bare W(110), reaction LaCp3 → C15H14La* + H* (by C-H scission; LaCp3 = tris(cyclopentadienyl)lanthanum) at a full inhibitor layer of butanethiol (bound by BuSH → C4H9S* + ½ H2; 6.1 per nm²), less one molecule per cell,, 1.48 nm² cell, gas at 10 Pa by transition-state theory on rev-vdW-DF2//r2SCAN+rVV10 (remark: not checked against measurements; from a constrained structure, not a true saddle; the final products' energy is unknown; the inhibitors move aside, over an unknown barrier; the reference layer relaxed to a lower form; the top may be a constrained point on the way into the layer; with estimated vibrations) -> log10 of the net rate per site in s⁻¹, ignoring competing reactions (150 °C) -44.0, log10 of the net rate per site in s⁻¹, ignoring competing reactions (250 °C) -36.1, log10 of the net rate per site in s⁻¹, ignoring competing reactions (350 °C) -30.7
Ru(cymene)(chd)-dosed a-Ta2O5, 4.7 OH/nm², i.e. O-H* + Ru(cymene)(chd) → O-Ru(cymene)(chd·H)*, reaction Ru(cymene)(chd·H)* + H2 → Ru(chd·H)(H2)* + cymene (with the co-reactant's H-H bond parted), 1.27 nm² periodic slab, gas held at 10 Pa by transition-state theory on HSE06-D3(BJ)//r2SCAN+rVV10 (remark: not checked against measurements; a lower path may exist; an approximate top, which may be no true saddle; an unconfirmed saddle; one patch of a glass that a learned potential made; the slab has a lower form; with estimated vibrations) -> log10 of the net rate per site in s⁻¹, ignoring competing reactions (150 °C) -9.8, log10 of the net rate per site in s⁻¹, ignoring competing reactions (250 °C) -7.3, log10 of the net rate per site in s⁻¹, ignoring competing reactions (350 °C) -5.6, log10 of the net rate per site in s⁻¹, ignoring competing reactions (450 °C) -4.3
amorphous SiO2 with 4.1 OH per nm², carrying the product of O-H* + Ru(acac)2(CO)2 → O-Ru(acac)(CO)2* + Hacac, reaction Ru(acac)(CO)2* + H2 → RuH(CO)2* + Hacac, 1.45 nm² periodic slab, gas held at 10 Pa by transition-state theory on r2SCAN+rVV10 (remark: not checked against measurements; one patch of a glass that a learned potential made; the precursor's own reaction is doubtful; the slab has a lower form) -> log10 of the net rate per site in s⁻¹, ignoring competing reactions (150 °C) -0.4, log10 of the net rate per site in s⁻¹, ignoring competing reactions (250 °C) 0.6, log10 of the net rate per site in s⁻¹, ignoring competing reactions (350 °C) 1.0, log10 of the net rate per site in s⁻¹, ignoring competing reactions (450 °C) 1.1
bare Cu(111) surface, reaction SiH2(NEt2)2 → C8H21N2Si* + H* (by C-H scission; SiH2(NEt2)2 = bis(diethylamino)silane) at a full inhibitor layer of aniline (bound by aniline → C6H6N* + ½ H2; 5.4 per nm²), less one molecule per cell,, 1.48 nm² periodic slab, gas held at 10 Pa by transition-state theory on rev-vdW-DF2//r2SCAN+rVV10 (remark: not checked against measurements; assumes that the H is carried off; with estimated vibrations) -> log10 of the net rate per site in s⁻¹, ignoring competing reactions (150 °C) -23.6, log10 of the net rate per site in s⁻¹, ignoring competing reactions (250 °C) -19.6, log10 of the net rate per site in s⁻¹, ignoring competing reactions (350 °C) -16.9
bare Ru(0001) surface, reaction Ru(EtCp)2 → C14H17Ru* + H* (by C-H scission; Ru(EtCp)2 = bis(ethylcyclopentadienyl)ruthenium) at a full inhibitor layer of butylsilane (bound by SiH3(nBu) → SiC4H10* + H2; 6.3 per nm²), 1.57 nm² periodic slab, gas held at 10 Pa by transition-state theory on rev-vdW-DF2//r2SCAN+rVV10 (remark: not checked against measurements; a surface atom is drawn up, over an unknown barrier; from a constrained structure, not a true saddle; the final products' energy is unknown; the reference layer relaxed to a lower form; with estimated vibrations) -> log10 of the net rate per site in s⁻¹, ignoring competing reactions (150 °C) -71.9, log10 of the net rate per site in s⁻¹, ignoring competing reactions (250 °C) -58.5, log10 of the net rate per site in s⁻¹, ignoring competing reactions (350 °C) -49.3
clean TiN(100), reaction TiBr4 → TiBr3* + Br* at a full inhibitor layer of butanethiol (bound by BuSH → C4H9S* + ½ H2; 5.6 per nm²), less one molecule per cell,, 1.78 nm² periodic slab, gas held at 10 Pa by transition-state theory on optB88-vdW//r2SCAN+rVV10 (remark: not checked against measurements; an unconfirmed saddle; other bonds change too; the inhibitors move aside, over an unknown barrier; the product can fall back, so it assumes a further step that takes 1 s; the reference layer relaxed to a lower form; with estimated vibrations) -> log10 of the net rate per site in s⁻¹, ignoring competing reactions (250 °C) -9.7, log10 of the net rate per site in s⁻¹, ignoring competing reactions (400 °C) -10.5, log10 of the net rate per site in s⁻¹, ignoring competing reactions (550 °C) -10.9
OH-terminated amorphous HfO2 (6.7 OH nm⁻²), reaction O-H* + HfCl4 → O-HfCl3* + HCl at a full inhibitor layer of dichlorodimethylsilane (bound by SiMe2Cl2 + H* → SiC2H6Cl* + HCl; 3.3 per nm²), less one molecule per cell,, 1.19 nm² periodic slab, gas held at 10 Pa by transition-state theory on r2SCAN+rVV10 (remark: not checked against measurements; one patch of a glass that a learned potential made; with estimated vibrations) -> log10 of the net rate per site in s⁻¹, ignoring competing reactions (150 °C) -0.9, log10 of the net rate per site in s⁻¹, ignoring competing reactions (250 °C) -0.4, log10 of the net rate per site in s⁻¹, ignoring competing reactions (350 °C) -0.4
OH-terminated amorphous Al2O3 (7.2 OH nm⁻²), reaction Ru(acac)3 → Ru(acac)2* + acac* (Ru(acac)3 = tris(acetylacetonato)ruthenium), 2.22 nm² periodic slab, gas held at 10 Pa by transition-state theory on optB88-vdW//r2SCAN+rVV10 (remark: r2SCAN+rVV10 missed its lab check on sticking probabilities; a lower, reacted state exists; one patch of a glass that a learned potential made; the product can fall back, so it assumes a further step that takes 1 s; the slab has a lower form; with estimated vibrations) -> log10 of the net rate per site in s⁻¹, ignoring competing reactions (150 °C) -14.9, log10 of the net rate per site in s⁻¹, ignoring competing reactions (250 °C) -13.1, log10 of the net rate per site in s⁻¹, ignoring competing reactions (350 °C) -13.9, log10 of the net rate per site in s⁻¹, ignoring competing reactions (450 °C) -14.4